Computed values

[r2SCAN] kesterite CZTSe: bulk modulus = 64 GPa